Calculated properties

DFT-PBE gives AlBAsSb [R3m] a density of states within about 0.2 eV of the Fermi level of 0.194 states/eV per atom and a mean Fermi velocity of 3.904 10⁵ m/s. r2SCAN+rVV10 gives alpha-cristobalite SiO2 [P41212] (at 1.5 GPa) a mean electron mass of 0.49 electron masses. Experimentally, SiO2 (amorphous) has an electron mass of 0.5 m_e (film, tunnelling effective mass, thermally grown thin oxide, Fowler-Nordheim tunnelling).